Computed values

At the DD-PBE0 on HSE06 geometries level, Sb on N's site in wurtzite AlN (P63mc) (charge +2, spin 1, about Cs symmetry) shows a net spin on all the Al atoms of 0.36 electrons, a net spin on all the N atoms of 0.77 electrons and a net spin on all the Sb atoms of 0.87 electrons.

At the PBEsol on HSE06 geometries level, a silicon–silicon defect pair (Si_Al–Si_Al) in α-Al2O3 (charge state +1, total spin 1/2, approximate point group C1) (remark: this charge is never the stable one) shows a net spin on all the Al atoms of 0.05 electrons, a net spin on all the O atoms of 0.47 electrons and a net spin on all the Si atoms of 0.48 electrons.